{"compound": "MgSc3Au2", "space_group": "P4/mmm", "method": "PET-OMat-S (machine-learned potential)", "volume per atom [Å^3/atom]": 20.7}
{"compound": "Ba2Zn6In", "space_group": "P-3m1", "method": "DFT (PBEsol)", "volume per atom [Å^3/atom]": 22.0}
{"compound": "ScCoFeGe2", "space_group": "I-4m2", "method": "r2SCAN meta-GGA", "volume per atom [Å^3/atom]": 14.7}
{"compound": "CsKCd2SbAs", "space_group": "P1", "method": "MACE-MPA-0 (machine-learned potential)", "volume per atom [Å^3/atom]": 34.3}
{"compound": "In3BiSb2S6", "space_group": "Cm", "method": "DFT-LDA", "volume per atom [Å^3/atom]": 24.3}
{"compound": "CaCoGa4", "space_group": "Pmma", "method": "DFT (PBEsol)", "volume per atom [Å^3/atom]": 16.7}
{"compound": "V2AlN", "space_group": "R-3m", "method": "r2SCAN meta-GGA", "volume per atom [Å^3/atom]": 11.7}
{"compound": "Sn2SSe3", "space_group": "Pmn21", "method": "HSE06+D3", "volume per atom [Å^3/atom]": 26.0}